First-principles data

Calculations on S_Si in Si (ground-state configuration in each charge state) with DD-r2SCAN yield an isotropic elastic dipole in charge state +1 with the Fermi level at the VBM (positive for lattice expansion) of 0.0 eV.